{"compound": "KCaBiI6", "space_group": "P312", "system": "(0001) in-plane biaxial strain of +1.6%", "method": "r2SCAN meta-GGA", "energy difference ΔE with respect to the unstrained lattice [meV atom⁻¹]": 1.737, "direction-averaged in-plane stress σip (positive for tension) [GPa]": 0.374}